Calculated properties

Ba4PdP (P2/m) was studied in r2SCAN+rVV10, where its mean Bader basin volume V_Bader of Ba equals 50.1 Å^3, its mean Bader basin volume V_Bader of Pd equals 44.7 Å^3 and its mean Bader basin volume V_Bader of P equals 42.9 Å^3.
Sr2Au3Sn (Pmm2) was studied in r²SCAN, where its real permittivity ε′ at 633 nm equals -1.1 and its dielectric loss factor ε″ at 633 nm wavelength equals 11.